DFT results

PET-OMat-S (machine-learned potential) gives a neutral missing Zn atom (v$_{Zn}$) (site 1 of 2) in Ca$_{5}$Zn$_{2}$Sb (Fmmm) (32-atom simulation cell, with respect to the elemental phases) an E$_{f}$ of 0.83 eV.

r²SCAN predicts that Ba substituting for Hf in HfGeO4 (I41/a) (1 in 4) has a lattice constant a of 4.934 angstrom, a cell parameter along the c axis of 11.15 angstrom, an average of the 8 shortest interatomic distances from the doping site of 2.557 angstrom and a relative change in mean atomic volume of 9.482 %.

optB86b-vdW predicts that YScAg$_{4}$ (P4/mmm) has a DOS within ~0.2 eV of E$_{F}$ of 0.452 states/eV per atom.

AM05 gives a (010)-oriented film of Sr$_{3}$Al$_{2}$Ge$_{2}$ (approximately 7 Å thick) a DOS within ~0.2 eV of E$_{F}$ of 0.560 states/eV per atom.

GGA-PBEsol predicts that the (100) surface of MgPtIn (I4mm) (8.7 Å thick) has a DOS within ~0.2 eV of E$_{F}$ of 0.352 states/eV per atom.

SevenNet-0 (machine-learned potential) gives Zr4N3O (Cmmm) a shear modulus (VRH average) of 76.62 GPa, a VRH Young's modulus of 208.4 GPa, a largest normal-mode wavenumber at the simulation cell's Brillouin-zone center of 449.1 cm⁻¹, a polycrystalline Poisson's ratio ν (Hill average) of 0.360, a longitudinal wave speed c$_{L}$ in a polycrystal of 6.995 km/s and a transverse acoustic velocity v$_{T}$ in polycrystalline form of 3.270 km/s.

r²SCAN predicts that the (010) surface of Tl$_{2}$Se$_{3}$ (C2/c) (9.4 Å thick) has a computed energy band gap of 0.84 eV.

GGA-PBEsol gives La$_{3}$Ru$_{2}$Sn$_{7}$ (P2/m) a DOS within ~0.4 eV of E$_{F}$ of 0.633 states/eV per atom.

r²SCAN predicts that Sr$_{4}$CaB$_{3}$N$_{6}$ (Im-3m) has a DOS within ~0.4 eV of E$_{F}$ of 0.401 states/eV per atom.

r²SCAN predicts that substitutional Li on the Ag site (Li$_{Ag}$) in Sc$_{4}$AgCu$_{2}$Ga (R-3m) (substitution level 1/4) has a substitutional energy of 0.83 eV.

BEEF-vdW predicts that the (010) surface of CoFe$_{2}$Se$_{4}$ (C2/m) (3.5 Å thick) (remark: doubtful: it includes the strain energy of another functional's geometry) has a surface formation energy of 0.12 J/m².

r²SCAN predicts that TiNb$_{2}$Mo$_{4}$Al (C2/m) has a lattice constant a of 7.798 angstrom, a cell length b of 4.506 angstrom, a cell parameter along the c axis of 7.771 angstrom, a mass density of 8.320 g cm⁻³, a mean NN distance of 2.713 angstrom and a mean separation ⟨d⟩ between aluminum and its 8 closest neighbors of 2.772 angstrom.

r²SCAN gives TaCrGaC (P-6m2) a DOS within ~0.4 eV of E$_{F}$ of 0.410 states/eV per atom, a spin polarization near E$_{F}$ of 27.42 % and a largest local magnetic moment (spin contribution) of 1.914 μ_B.

GGA-PBEsol gives CuIrS$_{2}$ (P2$_{1}$/m) (remark: doubtful) an average electronic part of the relative permittivity of 14.14 and a mean long-wavelength refractive index of 3.761.

CHGNet 0.3.0 (machine-learned potential) predicts that SrFeO2Cl (C2/m) (remark: not the ground state; without LO-TO splitting) has a top zone-centre optical mode of 506 cm⁻¹.

DFT-LDA predicts that VHf2Se6 (P-31m) has a DOS within ~0.4 eV of E$_{F}$ of 0.478 states/eV per atom, a spin polarization near E$_{F}$ of 66.73 % and a largest local magnetic moment (spin contribution) of 1.164 μ_B.

MS-B86bl predicts that substitutional Pb on the vanadium site (Pb$_{V}$) in L12 VPd$_{3}$ (substitution level 1/8) (remark: not the ground state) has a DOS within ~0.4 eV of E$_{F}$ of 0.840 states/eV per atom, a spin polarization near E$_{F}$ of 58.39 %, a net spin magnetisation per cell of 8.957 μ_B and a largest local magnetic moment (spin contribution) of 1.631 μ_B.

rVV10 predicts that a neutral Ga-on-In antisite defect (Ga$_{In}$) (site 6 of 7) in In$_{7}$GaSe$_{6}$S$_{2}$ (P1) (32-atom simulation cell, with respect to the elemental phases) has an E$_{f}$ of -0.02 eV.

PET-OMAD-S (machine-learned potential) gives Pd5Se4 (P21/c) a mean atomic volume of 18.2 Å³/atom.

GGA-PBEsol gives TiAg4 (I4/m) a shear modulus (VRH average) of 47.60 GPa, a VRH Young's modulus of 127.4 GPa, an elastic stiffness c11 of 176.1 GPa, an elastic stiffness c12 of 95.63 GPa, an elastic stiffness c13 of 119.4 GPa and an elastic stiffness c33 of 158.5 GPa.

GGA-PBEsol gives the (101) surface of Sc$_{2}$Pt$_{2}$In (P4/mbm) (12.1 Å thick) a surface formation energy of 1.53 J/m².

GGA-PBEsol gives a neutral W-on-Ta antisite defect (W$_{Ta}$) (next to 4 Mo, 4 Ta and 6 W) in ordered TaW$_{1.5}$Mo$_{1.5}$ (Pmm2) (32-atom simulation cell, with respect to the elemental phases) an E$_{f}$ of 0.27 eV.

PET-OMat-S (machine-learned potential) gives BaSrIr$_{2}$Rh$_{4}$In$_{8}$ (P2/m) a shear modulus (VRH average) of 33.61 GPa, a VRH Young's modulus of 86.39 GPa, a largest normal-mode wavenumber at the simulation cell's Brillouin-zone center of 190.1 cm⁻¹, a mixing energy relative to BaIrRh$_{2}$In$_{4}$ and SrIrRh$_{2}$In$_{4}$ in the R-3m structure of 1.228 meV atom⁻¹, a polycrystalline Poisson's ratio ν (Hill average) of 0.285 and a longitudinal wave speed c$_{L}$ in a polycrystal of 3.542 km/s.

r2SCAN+D3(BJ) gives substitutional La on the W site (La$_{W}$) in tungstenite (WS$_{2}$) (P6$_{3}$/mmc) (substitution level 1/8) (remark: doubtful: the moment doesn't fit the electron count, so bands are partly filled on this k-mesh) a net spin magnetisation per cell of 2.875 μ_B and a largest local magnetic moment (spin contribution) of 0.427 μ_B.